Crystal  Symmetry  Theory  Result  measured
Ti3Te2  I4/mmm, #139  r2SCAN  mass per unit volume 5.79 g/cc; decomposition energy (negative if stable) 76 meV atom⁻¹; atomization energy per atom 4.35 eV/atom; total density of states (TDOS) at E_F 0.64 per eV per atom  -
Ba9Sn3O2  P-3m1, #164  r2SCAN  mass per unit volume 5.37 g/cc; decomposition energy (negative if stable) 61 meV atom⁻¹; atomization energy per atom 3.68 eV/atom; total density of states (TDOS) at E_F 0.40 per eV per atom  -
alpha-NiS  -  r2SCAN  mass per unit volume 5.37 g/cc; decomposition energy (negative if stable) -24 meV atom⁻¹; atomization energy per atom 4.29 eV/atom  density 5.5 g/cm³ (NiAs type); NiS (millerite, R3m): cohesive energy 4.12 eV per atom
Ta4MoSb4  I4/m  r2SCAN  mass per unit volume 11.48 g/cc; decomposition energy (negative if stable) 33 meV atom⁻¹; atomization energy per atom 5.46 eV/atom; total density of states (TDOS) at E_F 0.41 per eV per atom  -